Calculated properties

CaRuAl [Imma]
functional: r²SCAN
net moment: 0.25 μB/atom

Hf₅Mg₃O₁₃ [P1̄]
functional: r²SCAN
net moment: 0.00 μB/atom

CaGe2O5 [P-1]
functional: r²SCAN
net moment: 0.00 μB/atom

F₁₈Nb₃Ni [P1̄]
functional: r2SCAN+rVV10
remark: the magnetic order is undecided
net moment: 0.14 μB/atom

CaSc4In2S8 [C2/m]
functional: r2SCAN+rVV10
net moment: 0.00 μB/atom

CuHNi₃ [Pm3̄m]
functional: r²SCAN
net moment: 0.23 μB/atom

Tl4Cu11Sn3O18 [C2/m]
functional: r2SCAN+U+rVV10
remark: the magnetic order is undecided
net moment: 0.08 μB/atom

Co₃Ga₄Ni₄Zn [P4/mmm]
functional: r²SCAN
remark: the magnetic order is undecided
net moment: 0.44 μB/atom

MnAl2B [Pmmm]
functional: r²SCAN
net moment: 0.00 μB/atom

FrN₄PRaSi [Cmc2₁]
functional: r2SCAN+D4
net moment: 0.00 μB/atom

Cd₁₀Mg₁₄Se₂₆Zn₃ [R3m]
functional: r²SCAN
net moment: 0.00 μB/atom

Li2Ta5Ru3Ir3Al2Sn3 [C2]
functional: r²SCAN
net moment: 0.00 μB/atom

B₃O₉SbZn₂ [P3̄c1]
functional: r2SCAN+rVV10
net moment: 0.00 μB/atom

As₂H₆Si₃ [I2₁3]
functional: r²SCAN
net moment: 0.00 μB/atom

H₃NaO₄Ti [R3̄]
functional: HSE06
net moment: 0.00 μB/atom

AsO₃Sr₂V₂ [P2/c]
functional: r²SCAN
remark: the magnetic order is undecided
net moment: 0.00 μB/atom